Calculated properties

With HISS, we obtain for interstitial oxygen in amorphous indium gallium zinc oxide (In:Ga:Zn = 3:1:1) (at a site where it rests at charge 0 as a peroxide ion, with O bonded to In at 2.16 Å, In at 2.26 Å, In at 2.42 Å, and O bonded to In at 2.23 Å, In at 2.30 Å, In at 2.35 Å) (remark: a learned potential made the glass; not checked against measurements, and a related check on crystals missed; a single hole may be bound too weakly; one site in one model) an effective correlation energy U of -0.82 eV.
Calculations on the reaction C2H5* + O* → CH3CH* + OH* on Mo(321) with harmonic transition-state theory on RPBE//rev-vdW-DF2 yield a log10 of the forward rate constant in s⁻¹ (200 °C, per site at unit coverages) of -2.7, a log10 of the forward rate constant in s⁻¹ (300 °C, per site at unit coverages) of -0.1, a log10 of the forward rate constant in s⁻¹ (400 °C, per site at unit coverages) of 1.8 and a log10 of the backward rate constant in s⁻¹ (300 °C, per site at unit coverages) of 6.3.
Calculations on an O atom (bonded to 4 In; 2.73 Å from the defect) at an O vacancy holding two H (charge 0; as two H on metals; the missing O was bonded to 4 In; nearest metals In at 2.0 Å, In at 2.2 Å, In at 2.3 Å, In at 2.6 Å and In at 3.7 Å) in amorphous In₂O₃ with LAK on r2SCAN geometries (remark: such values missed their lab check; a learned potential made the glass) yield a quadrupole coupling C_Q of ¹⁷O of 2.97 MHz.
With r2SCAN+rVV10, we obtain for C₂H₄ on hydroxylated wurtzite ZnO (10-10) with 3.0 on-top OH, 3.0 bridging OH and 3.0 co-adsorbed H₂O molecules per nm² (coverage 0.75 per nm², intact) a net Bader charge on the adsorbate of 0.01 e and a vacuum level shift on adsorption of -0.06 eV.
With r2SCAN+rVV10, we obtain for the etch step (*Si)2(*SiH)SnH + F2(g) → (*Si)(*SiH)SnHF + *SiF (F2 breaking the Sn-Si back bond; Sn in place of the reacting Si atom) on Si(100)-(2×1), with one H on each dimer atom (1.18 nm² cell) (remark: not checked against measurements) a reaction energy (from the separated reactants to the product) of -6.24 eV.
Calculations on the reaction Ga-O + H2 → Ga-H + H-O of one molecule with one Ga-O bond in a-InGaZnO₄ (at one 2.13 Å bond picked for a low transition state, with the attacked Ga bonded to 5 O, and the leaving O to 2 Zn, 1 In and 1 Ga at angles of 93°, 121° and 129° to the bond, in the product) with r2SCAN+rVV10 (remark: a learned potential made the glass; reducing the cations instead may be far more favourable) yield a distance from the attacked Ga to the leaving O of 2.96 Å, a distance from the attacked Ga to the molecule's attacking H of 1.62 Å, a distance from the molecule's attacking H to the transferred H of 1.47 Å and a distance from the leaving O to the transferred H of 1.00 Å.
With r2SCAN+rVV10, we obtain for tricarbonyl(2,3-dimethylbutadiene)ruthenium adsorbed on amorphous Si3N4 with 4.3 NH2 and 4.3 NH per nm² (1.16 nm² cell) (remark: one patch of a glass that a learned potential made; the slab has a lower form) a shortest distance from the molecule's C to the surface's H of 2.40 Å and a net Bader charge of the adsorbed molecule of -0.02 e.
Calculations on a substitutional manganese impurity at the hafnium site in monoclinic HfO₂ (charge +1, spin 2, about C1 symmetry, nucleus: O with 1 Mn at 1.86 Å and 2 Hf at 2.08 Å, 1.86 Å from the atom with the most spin) with PBEsol on HSE06 geometries (remark: the ground state is unsure) yield an isotropic ¹⁷O hyperfine coupling a of 0.02 MHz, an axial ¹⁷O hyperfine coupling b (A∥ = a + 2b) of 2.77 MHz, a quadrupole coupling eQVzz/h of ¹⁷O of -4.02 MHz and a net spin on the atom (in its Voronoi cell) of 0.023 electrons.
With r2SCAN ΔSCF on r2SCAN+rVV10 geometries, we obtain for a Zr atom (in C6H18N3O3Zr; bonded to 3 N, and to 2 O of the surface) of the adsorbed product of the step O-Zr(NMe2)3* + O3 → O-Zr(NMe2)2(NMeCH2-OOOH)* (earlier: Zr(NMe2)4 binds at O-H and loses NMe2 as HNMe2) on ZrO₂(-111) (monoclinic, hydroxylated, bridging OH at 4.5 nm⁻²) (coverage 0.75 per nm²) (remark: its lab check passed, but had no case like this; the product may have lower forms; less sure for a transition metal in a compound) a core-level Zr 3d5/2 binding-energy shift (relative to the substrate's own line) of -0.69 eV, an initial-state part of the Zr 3d5/2 shift (relative to the substrate's own line) of -0.68 eV and a final-state (screening) part of the Zr 3d5/2 shift (relative to the substrate's own line) of -0.01 eV.
Calculations on the reaction TaNCl* → TaN* + Cl* on N-terminated ε-TaN(10-11) with harmonic transition-state theory on RPBE//rev-vdW-DF2 yield a log10 of the forward rate constant in s⁻¹ (200 °C) of 5.7, a log10 of the forward rate constant in s⁻¹ (300 °C) of 6.9, a log10 of the forward rate constant in s⁻¹ (400 °C) of 7.7 and a log10 of the backward rate constant in s⁻¹ (300 °C, per site at unit coverages) of 9.9.
Calculations on the gas-phase dissociation W(SiMe3)F5 → WF5 + SiMe3 with r2SCAN-D4//ωB97X-D3(BJ) (remark: not checked against measurements) yield a bond dissociation energy at 0 K of 2.03 eV.
Calculations on an O atom (bonded to 2 In and 2 Zn; 2.81 Å from the defect) at an O vacancy holding two H (charge 0; as two H on metals; the missing O was bonded to 1 In, 1 Ga and 2 Zn; nearest metals Zn at 1.9 Å, Ga at 1.9 Å, Zn at 2.2 Å, In at 2.8 Å and Ga at 3.4 Å) in non-crystalline In–Ga–Zn oxide with [In]:[Ga]:[Zn] = 3:1:2 with LAK on r2SCAN geometries (remark: such values missed their lab check; a learned potential made the glass) yield a quadrupole coupling C_Q of ¹⁷O of -1.03 MHz.
With ωB97M-V//PBE0-D3(BJ), we obtain for the gas-phase reaction ZnH(OSiMe3) → Zn + SiMe3(OH) (remark: not checked against measurements) an activation enthalpy at 298 K (one step) of 289.7 kJ/mol, a Gibbs energy of activation at 298 K and 1 bar (one step) of 287 kJ/mol, a Gibbs energy of activation at 500 K and 1 bar (one step) of 286 kJ/mol and a Gibbs energy of activation at 700 K and 1 bar (one step) of 285 kJ/mol.
With PBEsol ΔSCF on r2SCAN+rVV10 geometries, we obtain for a C atom (bonded to 3 H and N; one of 2 alike) of intact adsorbed HNMe2 on clean (100) surface of MgO (coverage 0.71 per nm²) (remark: not checked against measurements) a core-level C 1s binding-energy shift (relative to C bonded to 3 H and N in gaseous HNMe2) of -0.57 eV.
With PBEsol ΔSCF on r2SCAN+rVV10 geometries, we obtain for a surface O atom (bonded to H and Si; 3.3 Å below the surface's top heavy atom; one of 4 alike) of α-cristobalite SiO₂(101) with OSiMe3 and OH coverages of 2.4 and 2.4 nm⁻² (remark: its lab check passed, but had no case like this; one of several forms of this termination) a core-level O 1s binding energy (from the vacuum level, calibrated to one measured line) of 537.68 eV and a core-level O 1s binding-energy shift (relative to the substrate's own line) of 0.46 eV.
Calculations on the hexagonal MoSi₂(10-11) surface (Si-terminated) containing one Ge-on-Mo point defect at a depth of 1.7 Å (Ge relaxes off the site) with rev-vdW-DF2 yield a height of Ge above the clean surface's top atoms of 0.19 Å, a displacement of Ge from the lattice site of 2.08 Å, a distance from Ge to the nearest Si of 2.48 Å, a distance from Ge to the nearest Mo of 2.72 Å, a Bader charge of Ge of 0.08 e and a largest displacement of a host atom of 0.30 Å.
Calculations on a Zn atom (bonded to 4 O; 3.00 Å from the defect) at an O vacancy holding one H (charge -1; as H on metal; the missing O was bonded to 2 Ga and 1 Zn; nearest metals Zn at 1.6 Å, Ga at 1.8 Å, Zn at 3.0 Å, Ga at 3.2 Å and Zn at 3.3 Å) in amorphous Ga-Zn mixed oxide with a molar Ga-to-Zn ratio of 1:2 with DFT-r2SCAN (remark: not checked against measurements; a learned potential made the glass; metals trap two of the electrons, and in HSE06 such forms are almost never as stable as charge +1; without the cell's charged background, about 0.2 eV higher per unit of positive charge; with the core hole its sign may differ) yield an initial-state Zn 1s binding-energy shift (relative to its element's mean in the defect-free film) of 0.14 eV and an initial-state Zn 1s binding-energy shift (relative to the same atom without the defect) of 0.03 eV.
Calculations on an isolated pair of neutral Ti and Sn atoms (lowest electronic state found, head-on collision, by centre-of-mass energy) with scalar-relativistic CCSD(T) (remark: not checked against measurements; less sure, as one determinant describes the pair poorly) yield a distance of closest approach (at 1 eV) of 2.059 Å.
Calculations on the silicon vacancy paired with a substitutional phosphorus impurity at the carbon site in 4H-SiC (on the hexagonal site of Si and the quasi-cubic site of C, net spin 0 μB at charge -1 and 1 μB at charge -2, in a metastable form at charge -2) with DD-r2SCAN (remark: the same atoms are lower as another defect; a lower electronic state was found; such barriers missed their lab check, and real ones can be far lower) yield a classical capture barrier from the configuration-coordinate curves (electron capture at charge -1) of 0.04 eV, a Marcus capture barrier (electron capture at charge -1) of 0.05 eV and a Marcus capture barrier (hole capture at charge -2) of 2.10 eV.
With DFT-r2SCAN, we obtain for an O atom (bonded to 3 Ga at 1.86 to 1.97 Å) in non-crystalline In–Ga–Zn oxide with [In]:[Ga]:[Zn] = 2:1:1 (defect-free, quenched sample 7) (remark: such values missed their lab check; a learned potential made the glass) a quadrupole coupling C_Q of ¹⁷O of 5.86 MHz and a field-gradient asymmetry η of 0.72.
With scalar-relativistic ωB97M-V, we obtain for the isolated neutral Mg–Sc diatomic system (lowest electronic state found, relative to the separate atoms) (remark: not checked against measurements) an interaction energy (1.6 Å apart) of 8.801 eV, an interaction energy (1.8 Å apart) of 5.119 eV, an interaction energy (2 Å apart) of 3.047 eV, an interaction energy (2.2 Å apart) of 1.832 eV, an interaction energy (2.4 Å apart) of 1.168 eV and an interaction energy (2.6 Å apart) of 0.859 eV.
Calculations on a top Sn atom (originally bonded to 5 O and 1 F) on fluorinated rutile SnO₂(110) surface with F coverage of 9.3 nm⁻² (1.29 nm² cell) with r2SCAN+rVV10 (remark: sensitive to the slab's thickness) yield a Bader charge of the Sn atom of 2.65 e and a length of the Sn atom's shortest bond to the surface of 2.09 Å.
With r2SCAN-D4/SMD//B3LYP-D4, we obtain for the oxidation of the Ge–Si bond in the SiGe cluster model Ge(SiH₃)(OH)₂-SiH₃ by H₂O₂ in aqueous solution (3 further explicit waters, etchant at 1 mol/L, an alternative to the lowest path found, multistep oxidation) (remark: this method missed its lab check; ωB97M-V's barriers for Ge and SiGe are far above those from measured etch rates) a Gibbs energy barrier at 25 °C (largest rise from the reactants or any minimum reached first) of 67.5 kJ/mol.
With DFT-PBEsol, we obtain for interstitial titanium diffusion in ordered Hf₀.₅Zr₀.₅O₂ (space group Pc, no. 7) (an ordered alloy, path: the lowest for long-range travel along one line, charge +2) (remark: depends on the cell's size; a change of spin could lower the barrier; not checked against measurements) a migration barrier of 2.89 eV.